Simulation summary

When Zr substituting for Ti (site 2 of 2) in Ti2MoAl5 (space group P4/mmm) (1 in 8) is calculated with hybrid DFT (HSE06), the density of states within about 0.4 eV of the Fermi level is 0.394 states/eV per atom.

We ran AM05 on α-tungsten carbide and found that its density of states within about 0.4 eV of the Fermi level is 0.169 states/eV per atom.

We ran hybrid DFT (HSE06) on a neutral Vac_N center in SrLaRh2N2 (space group P-4m2, no. 115) (24-atom simulation cell) and found that its density of states within about 0.4 eV of the Fermi level is 0.385 states/eV per atom.

When Ca2Rh3P (space group R-3m) is calculated with HSE12s, the density of states within about 0.4 eV of the Fermi level is 0.356 states/eV per atom.